We ran r²SCAN+rVV10 on a Ce5Sn3(101) slab in I4/mcm, no. 140 and found that its WF is 3.15 eV.

When the (210) surface of SrPtSi in P213 is calculated with r2SCAN meta-GGA, the WF is 3.52 eV.

When a Ru2Si(210) slab in Pnma, no. 62 is calculated with r2SCAN meta-GGA, the WF is 4.87 eV.

When a Hf6CN2(10-1) slab in C2/m, no. 12 is calculated with r2SCAN meta-GGA, the WF is 3.63 eV.

When a ScZr2Ga2(310) slab in P4/mbm, no. 127 is calculated with r2SCAN meta-GGA, the WF is 3.79 eV.

When the (001) surface of Nb5Te2 in I4/mmm is calculated with r²SCAN+rVV10, the WF is 4.00 eV.

When a Sm2Pd5Cu5(011) slab in Cmmm, no. 65 is calculated with r2SCAN meta-GGA, the WF is 4.22 eV.

When the (11-26) surface of Mn3Fe2 in R-3m is calculated with r2SCAN meta-GGA, the WF is 3.82 eV.

When a Ti5Zn2Al(110) slab in P4/mmm, no. 123 is calculated with r2SCAN meta-GGA, the WF is 3.80 eV.

When a ScSnO2(01-18) slab in R-3m, no. 166 is calculated with r2SCAN meta-GGA, the WF is 3.85 eV.

We ran r2SCAN meta-GGA on the (114) surface of TiPt7 in I4/mmm and found that its WF is 5.42 eV.

We ran r2SCAN meta-GGA on the (0001) surface of VFe3Al2 in P-3m1 and found that its WF is 4.13 eV.